Simulation summary

DD-r²SCANH with spin-orbit coupling gives Zn5In2S8 (P2) a theoretical bandgap energy of 3.16 eV. Experiment gives Zn5In2S8 (hexagonal) a band gap of 2.84 eV.